* Hf on In's site near the interface of amorphous HfO2 on amorphous In3GaZn2O8, 2.4 Å into the amorphous In3GaZn2O8 from interface 1, at a site bonded to 6 O: TASK (remark: one site in one model; shallow levels aren't counted) Fermi-level-independent charge state in the band gap of amorphous In3GaZn2O8 1 e
* Ga substituting for Al near the a-Al2O3/a-In3GaZn2O8 interface, 1.7 Å into the amorphous Al2O3 from interface 1, at a site bonded to 4 O: r2SCAN meta-GGA (remark: one site in one model; shallow levels aren't counted) Fermi-level-independent charge state in the band gap of amorphous In3GaZn2O8 0.00 e